First-principles data

- MnIr3 in I4/mmm: r2SCAN+rVV10 N(E) within ~0.4 eV of E<sub>F</sub> 0.810 states/eV per atom, largest local magnetic moment (spin contribution) 3.574 μ_B
- yttrium tantalum niobium silicide (Y<sub>2</sub>TaNbSi<sub>2</sub>) in P-4m2, neutral hydrogen interstitial (H<sub>i</sub>), 24-atom cell: BLYP N(E) within ~0.4 eV of E<sub>F</sub> 0.686 states/eV per atom
- Cu-Ga-Al compound CuGa<sub>4</sub>Al in I4/mcm: r2SCAN N(E) within ~0.4 eV of E<sub>F</sub> 0.301 states/eV per atom
- Ti-Mo-Pd compound Ti<sub>2</sub>MoPd in P4/mmm, rhenium-on-molybdenum substitution (Re<sub>Mo</sub>), 1 in 8: PBEsol N(E) within ~0.4 eV of E<sub>F</sub> 0.731 states/eV per atom
- L10 NbIr: HSE06 N(E) within ~0.4 eV of E<sub>F</sub> 0.659 states/eV per atom
- Ti-Ta-Nb-Ru compound Ti<sub>3</sub>Ta<sub>2</sub>NbRu<sub>6</sub> in P4mm, neutral ruthenium on the titanium site (Ru<sub>Ti</sub>) (site 3 of 3), 24-atom cell: HISS N(E) within ~0.4 eV of E<sub>F</sub> 0.440 states/eV per atom
- ZrTaW2C4 in P21/m: HSE12s N(E) within ~0.4 eV of E<sub>F</sub> 0.190 states/eV per atom
- GdCuAl4Ge2 in C2/m: HISS N(E) within ~0.4 eV of E<sub>F</sub> 0.135 states/eV per atom, spin polarization ratio near the Fermi energy 11.62 %, largest local magnetic moment (spin contribution) 7.100 μ_B
- Ta-Pd-Al compound Ta<sub>2</sub>PdAl<sub>3</sub> in P6<sub>3</sub>/mmc, neutral aluminum vacancy (V<sub>Al</sub>), 36-atom cell: HSEsol N(E) within ~0.4 eV of E<sub>F</sub> 0.377 states/eV per atom
- Mo-Cu-Al compound MoCuAl<sub>4</sub> in I4/mmm, neutral molybdenum vacancy (V<sub>Mo</sub>), 24-atom cell: AM05 N(E) within ~0.4 eV of E<sub>F</sub> 0.359 states/eV per atom
- cobalt gold antimonide (Co<sub>3</sub>AuSb<sub>12</sub>) in R-3: vdW-DF-cx N(E) within ~0.4 eV of E<sub>F</sub> 0.441 states/eV per atom
- Sn<sub>3</sub>Sb<sub>2</sub>Se<sub>6</sub> in P-31m: r2SCAN (remark: doubtful) N(E) within ~0.4 eV of E<sub>F</sub> 0.121 states/eV per atom
- delta-AuSn in P6<sub>3</sub>/mmc: v2-sregTM N(E) within ~0.4 eV of E<sub>F</sub> 0.331 states/eV per atom
- BaMgCuAs2 in I-4m2, Li substituting for Mg, 1 in 5: r2SCAN N(E) within ~0.4 eV of E<sub>F</sub> 0.459 states/eV per atom
- Sc-Ag-Cu-Al compound Sc<sub>4</sub>AgCu<sub>2</sub>Al in R-3m, neutral copper on the silver site (Cu<sub>Ag</sub>), 32-atom cell: r2SCAN-L N(E) within ~0.4 eV of E<sub>F</sub> 0.807 states/eV per atom
- Mn-Ag-Al compound Mn<sub>2</sub>AgAl<sub>3</sub> in P4/mmm, neutral aluminum on the manganese site (Al<sub>Mn</sub>), 24-atom cell: HSE12 N(E) within ~0.4 eV of E<sub>F</sub> 0.248 states/eV per atom, spin polarization ratio near the Fermi energy -21.18 %, total magnetic moment per cell 22.87 μ_B, largest local magnetic moment (spin contribution) 3.713 μ_B